Formula, System, Theory, Remark, "log₁₀ of the uptake selectivity ratio, TiN(100) over Al₂O₃, at 150 °C"
bare TiN(100) versus amorphous Al2O3 with 7.2 OH per nm², "initial uptake of bis(ethylbenzene)molybdenum after the inhibitor butanal (100 Pa; a layer with a one-molecule gap in each cell wherever it stays), precursor at 10 Pa", transition-state theory on rev-vdW-DF2//r2SCAN+rVV10 (no better than guessing on published processes), "this method missed its lab check on sticking probabilities; first steps on ideal surfaces, not a film's selectivity; one patch of a glass that a learned potential made; the slab has a lower form; this approach missed its lab check on selectivity; uptake on Al2O3 is rough; uptake on TiN(100) is rough", -6.6